First-principles data

According to HSE06, Cr on Hf's site in monoclinic HfO2 [P21/c] (charge -1, 3 unpaired electrons) has an on-site IFC of Cr (softest axis) of 15.3 eV/Å², an on-site force constant of Cr along the intermediate principal axis of 17.1 eV/Å² and an on-site force constant of Cr along the stiffest direction of 22.9 eV/Å².